{"formula": "Hf2Ge2SeS", "sg": "P4mm", "xc": "rSCAN", "remark": "doubtful", "density of states within about 0.2 eV of the Fermi level [states/eV per atom]": 0.102}
{"formula": "WSbI", "sg": "P-6m2", "xc": "LDA", "remark": "doubtful: it includes the strain energy of another functional's geometry", "energy of formation [eV/atom]": 0.37}
{"formula": "WC-type tungsten mononitride", "case": "uniaxially strained by +3.6% along [1-100]", "xc": "LDA", "density of states within about 0.2 eV of the Fermi level [states/eV per atom]": 0.496, "mean Fermi velocity [10⁵ m/s]": 7.105, "uniaxial stress, positive in tension [GPa]": 18.77}
{"formula": "SrSnO2", "sg": "P21/m", "case": "+1.5% shear strain between [001] and [010]", "xc": "GGA-PBE", "mean electron mass [m_e]": 0.97}
{"formula": "Ga2AlAs3", "sg": "Imm2", "case": "+4.5% (001) biaxial strain", "xc": "GFN1-xTB (tight binding)", "energy relative to the unstrained cell [meV/atom]": 20.38, "mean in-plane stress, positive in tension [GPa]": 2.950}
{"formula": "Ge2As2STe4", "sg": "Cm", "xc": "SevenNet-l3i5 (machine-learned potential)", "energy of formation [eV/atom]": -0.04}
{"formula": "SnGe", "sg": "F-43m", "case": "at 6 GPa", "xc": "GGA-PBE", "lattice constant a [Å]": 6.001, "density [g/cm³]": 5.882, "mean distance to the nearest neighbour [Å]": 2.598, "shortest distance from Sn to its first shell of neighbours [Å]": 2.598, "longest distance from Sn to its first shell of neighbours [Å]": 2.598, "change in volume [%]": -9.797}
{"formula": "LiLaPbP2", "sg": "Pmmm", "xc": "PET-OMat-S (machine-learned potential)", "bulk modulus [GPa]": 57}
{"formula": "Ga4AsSb3", "sg": "P-43m", "case": "fixed Ga4PSb3 cell", "xc": "PET-MAD-S 1.6 (machine-learned potential)", "shear modulus (Hill average) [GPa]": 32.51, "Young's modulus (Hill average) [GPa]": 82.61, "elastic constant C11 [GPa]": 88.82, "elastic constant C12 [GPa]": 45.55, "elastic constant C44 [GPa]": 42.72}
{"formula": "KLaSnTiO6", "sg": "F-43m", "xc": "GGA-PBEsol", "mean electron mass [m_e]": 2.84}
{"formula": "TaRu2Al", "sg": "P4/mmm", "case": "+5.4% shear strain between [100] and [001]", "xc": "r²SCAN", "calculated band gap [eV]": 0.00}
{"formula": "GeCO4", "sg": "Cc", "xc": "SevenNet-l3i5 (machine-learned potential)", "energy of formation [eV/atom]": -1.23}
{"formula": "FeIr6Au", "sg": "P4/mmm", "xc": "SCAN", "density of states within about 0.2 eV of the Fermi level [states/eV per atom]": 1.094, "spin polarisation near the Fermi level [%]": 16.89, "largest spin moment on one atom [μB]": 3.237}
{"formula": "Au4AlGa3O8", "sg": "P-3m1", "xc": "MACE-MPA-0 (machine-learned potential)", "energy of formation [eV/atom]": -1.46}
{"formula": "silicon(IV) selenide", "sg": "C2", "xc": "PBE+D3", "remark": "doubtful", "mean electron mass [m_e]": 0.52}
{"formula": "Pb3SnSeTe3", "sg": "P4/mmm", "xc": "GGA-PBEsol", "lattice constant a [Å]": 4.458, "lattice constant c [Å]": 12.63, "density [g/cm³]": 7.951, "mean distance to the nearest neighbour [Å]": 3.100, "shortest distance from Te to its first shell of neighbours [Å]": 3.116, "longest distance from Te to its first shell of neighbours [Å]": 3.266}